{"formula": "underdense amorphous InGaZnO4 of density 4.75 g/cm³", "case": "In atom (neighbours O at 2.02, 2.15, 2.17, 2.22 and 2.45 Å; H at 2.08 Å; nearest metal Ga at 2.97 Å; 2.08 Å from the defect) at interstitial H (charge 0; as H on metal; nearest metals Zn at 1.6 Å, In at 2.1 Å, Zn at 3.2 Å, In at 3.5 Å and Ga at 3.6 Å)", "xc": "HSE06 on r2SCAN geometries", "remark": "a learned potential made the glass; the structure isn't a minimum in HSE06; this form is never the stable one in HSE06", "N_s↑ − N_s↓ in the atom's PAW sphere [electrons]": -0.011, "p spin population ρ_p inside the atom's PAW sphere [electrons]": 0.001, "net spin of d character in the atom's projector augmented-wave sphere [electrons]": 0.017}
{"formula": "a-GaZnO (Ga:Zn = 1:1)", "case": "Zn atom (neighbours O at 1.89, 1.99 and 2.00 Å; nearest metal Zn at 2.85 Å; 2.96 Å from the defect) at an O vacancy (charge +1; the missing O was bonded to 2 Ga and 1 Zn; nearest metals Ga at 1.7 Å, Ga at 2.9 Å, Zn at 3.0 Å, Ga at 3.0 Å and Ga at 3.7 Å)", "xc": "LAK on r2SCAN geometries", "remark": "a learned potential made the glass; this form is never the stable one in HSE06", "N_s↑ − N_s↓ in the atom's PAW sphere [electrons]": 0.001, "p spin population ρ_p inside the atom's PAW sphere [electrons]": 0.000, "net spin of d character in the atom's projector augmented-wave sphere [electrons]": 0.001}
{"formula": "amorphous Ga2O3", "case": "Ga atom (neighbours O at 1.89, 1.89, 1.90, 1.93 and 1.95 Å; nearest metal Ga at 2.84 Å; 5.24 Å from the defect) at interstitial H (charge 0; as a hydroxyl; nearest metals Ga at 2.1 Å, Ga at 2.5 Å, Ga at 2.6 Å, Ga at 3.0 Å and Ga at 3.0 Å)", "xc": "HSE06 on r2SCAN geometries", "remark": "a learned potential made the glass; it may ionize in a larger cell; this form is never the stable one in HSE06", "N_s↑ − N_s↓ in the atom's PAW sphere [electrons]": 0.004, "p spin population ρ_p inside the atom's PAW sphere [electrons]": 0.001, "net spin of d character in the atom's projector augmented-wave sphere [electrons]": 0.000}
{"formula": "amorphous In-Ga-Zn oxide (In:Ga:Zn = 1:4:1)", "case": "Zn atom (neighbours O at 2.00, 2.01, 2.05, 2.07 and 2.30 Å; H at 1.75 Å; nearest metal Ga at 2.99 Å; 1.75 Å from the defect) at interstitial H (charge 0; as H on metal; nearest metals Zn at 1.7 Å, Ga at 2.1 Å, Ga at 2.6 Å, Ga at 2.7 Å and Ga at 3.1 Å)", "xc": "DFT (r2SCAN)", "remark": "a learned potential made the glass; this form is never the stable one in HSE06", "N_s↑ − N_s↓ in the atom's PAW sphere [electrons]": -0.001, "p spin population ρ_p inside the atom's PAW sphere [electrons]": 0.011, "net spin of d character in the atom's projector augmented-wave sphere [electrons]": 0.072}
{"formula": "amorphous In-Ga-Zn-O (In:Ga:Zn = 1:2:1)", "case": "In atom (neighbours O at 2.10, 2.10, 2.15, 2.29 and 2.52 Å; nearest metal Ga at 2.90 Å; 4.45 Å from the defect) at an O vacancy holding one H (charge 0; as H on metal; the missing O was bonded to 1 In, 1 Ga and 1 Zn; nearest metals In at 2.0 Å, Zn at 2.1 Å, Ga at 2.5 Å, Ga at 3.2 Å and Zn at 3.5 Å)", "xc": "DFT (r2SCAN)", "remark": "a learned potential made the glass; this form is never the stable one in HSE06", "N_s↑ − N_s↓ in the atom's PAW sphere [electrons]": 0.042, "p spin population ρ_p inside the atom's PAW sphere [electrons]": 0.045, "net spin of d character in the atom's projector augmented-wave sphere [electrons]": 0.013}
{"formula": "amorphous In-Ga-Zn-O (In:Ga:Zn = 3:1:1)", "case": "In atom (neighbours O at 2.06, 2.10, 2.12, 2.17 and 2.30 Å; nearest metal In at 3.23 Å; 4.41 Å from the defect) at an O vacancy (charge +1; the missing O was bonded to 3 In and 1 Ga; nearest metals In at 1.9 Å, Ga at 2.0 Å, In at 2.7 Å, In at 2.7 Å and In at 3.6 Å)", "xc": "HSE06 on r2SCAN geometries", "remark": "a learned potential made the glass; this form is never the stable one in HSE06", "N_s↑ − N_s↓ in the atom's PAW sphere [electrons]": 0.004, "p spin population ρ_p inside the atom's PAW sphere [electrons]": 0.003, "net spin of d character in the atom's projector augmented-wave sphere [electrons]": 0.001}
{"formula": "amorphous In-Ga-Zn oxide (In:Ga:Zn = 5:1:3)", "case": "In atom (neighbours O at 2.05, 2.06, 2.18, 2.18 and 2.21 Å; nearest metal In at 2.98 Å; 5.21 Å from the defect) at an O vacancy (charge +1; the missing O was bonded to 2 In and 2 Zn; nearest metals Zn at 1.7 Å, In at 2.1 Å, In at 2.2 Å, Zn at 2.9 Å and Zn at 3.4 Å)", "xc": "HSE06 on r2SCAN geometries", "remark": "a learned potential made the glass; the structure isn't a minimum in HSE06; it may ionize in a larger cell; this form is never the stable one in HSE06", "N_s↑ − N_s↓ in the atom's PAW sphere [electrons]": 0.004, "p spin population ρ_p inside the atom's PAW sphere [electrons]": 0.003, "net spin of d character in the atom's projector augmented-wave sphere [electrons]": 0.001}
{"formula": "amorphous In-Ga-Zn-O (In:Ga:Zn = 1:1:2)", "case": "In atom (neighbours O at 2.05, 2.05, 2.13, 2.30 and 2.61 Å; nearest metal Zn at 3.15 Å; 6.39 Å from the defect) at an O vacancy holding one H (charge 0; as H on metal; the missing O was bonded to 1 Ga and 2 Zn; nearest metals Ga at 1.8 Å, Zn at 2.1 Å, Zn at 2.7 Å, Zn at 2.8 Å and Zn at 3.7 Å)", "xc": "LAK on r2SCAN geometries", "remark": "a learned potential made the glass; it may ionize in a larger cell; this form is never the stable one in HSE06", "N_s↑ − N_s↓ in the atom's PAW sphere [electrons]": 0.002, "p spin population ρ_p inside the atom's PAW sphere [electrons]": 0.000, "net spin of d character in the atom's projector augmented-wave sphere [electrons]": 0.000}
{"formula": "a-InZnO (In:Zn = 5:1)", "case": "In atom (neighbours O at 2.10, 2.13, 2.13, 2.18 and 2.19 Å; H at 2.12 Å; nearest metal Zn at 3.07 Å; 2.12 Å from the defect) at interstitial H (charge 0; as H on metal; nearest metals In at 2.0 Å, In at 2.1 Å, Zn at 3.1 Å, In at 3.2 Å and In at 3.5 Å)", "xc": "HSE06 on r2SCAN geometries", "remark": "a learned potential made the glass; the structure isn't a minimum in HSE06; this form is never the stable one in HSE06", "N_s↑ − N_s↓ in the atom's PAW sphere [electrons]": -0.010, "p spin population ρ_p inside the atom's PAW sphere [electrons]": 0.001, "net spin of d character in the atom's projector augmented-wave sphere [electrons]": 0.018}
{"formula": "amorphous In-Ga-Zn-O (In:Ga:Zn = 1:3:6)", "case": "Zn atom (neighbours O at 1.88, 1.95, 1.99 and 2.14 Å; nearest metal Zn at 2.82 Å; 2.38 Å from the defect) at an O vacancy (charge +1; the missing O was bonded to 2 Ga and 2 Zn; nearest metals Ga at 1.9 Å, Zn at 2.4 Å, Zn at 2.4 Å, Ga at 2.7 Å and Ga at 3.5 Å)", "xc": "DFT (r2SCAN)", "remark": "a learned potential made the glass; this form is never the stable one in HSE06", "N_s↑ − N_s↓ in the atom's PAW sphere [electrons]": 0.001, "p spin population ρ_p inside the atom's PAW sphere [electrons]": 0.001, "net spin of d character in the atom's projector augmented-wave sphere [electrons]": 0.007}
{"formula": "amorphous In-Ga-Zn-O (In:Ga:Zn = 1:1:4)", "case": "In atom (neighbours O at 2.09, 2.11, 2.24, 2.34 and 2.49 Å; nearest metal Zn at 2.94 Å; 1.93 Å from the defect) with the most spin in its sphere at an O vacancy (charge +1; the missing O was bonded to 1 In, 1 Ga and 1 Zn; nearest metals In at 1.9 Å, Zn at 2.2 Å, Ga at 2.8 Å, Zn at 3.1 Å and Zn at 3.3 Å)", "xc": "DFT (r2SCAN)", "remark": "a learned potential made the glass; it may ionize in a larger cell; this form is never the stable one in HSE06", "N_s↑ − N_s↓ in the atom's PAW sphere [electrons]": 0.123, "p spin population ρ_p inside the atom's PAW sphere [electrons]": 0.052, "net spin of d character in the atom's projector augmented-wave sphere [electrons]": 0.004}
{"formula": "amorphous In-Ga-Zn-O (In:Ga:Zn = 2:1:1)", "case": "In atom (neighbours O at 2.07, 2.09, 2.19, 2.27 and 2.32 Å; nearest metal Ga at 2.97 Å; 2.39 Å from the defect) at an O vacancy holding one H (charge 0; as H on metal; the missing O was bonded to 3 In and 1 Zn; nearest metals In at 1.8 Å, Zn at 2.1 Å, In at 2.2 Å, In at 2.4 Å and Ga at 3.3 Å)", "xc": "HSE06 on r2SCAN geometries", "remark": "a learned potential made the glass; it may ionize in a larger cell; this form is never the stable one in HSE06", "N_s↑ − N_s↓ in the atom's PAW sphere [electrons]": 0.072, "p spin population ρ_p inside the atom's PAW sphere [electrons]": 0.047, "net spin of d character in the atom's projector augmented-wave sphere [electrons]": 0.012}